Simulation summary

We ran DFT-r2SCAN on rhombohedral Pt4B (R-3m, #166) and found that its shear modulus is 53.5 GPa, its Young's modulus is 150 GPa, its Poisson ratio is 0.40, its density is 18.6 g/cm³, its hydrostatic bulk modulus is 243 GPa and its universal anisotropy index is 2.3. We ran DFT-r2SCAN on tetragonal RhMo4Nb5 (P4/mmm, #123) and found that its shear modulus is 75.2 GPa, its Young's modulus is 203 GPa, its Poisson ratio is 0.35, its density is 9.53 g/cm³, its hydrostatic bulk modulus is 226 GPa and its universal anisotropy index is 0.64.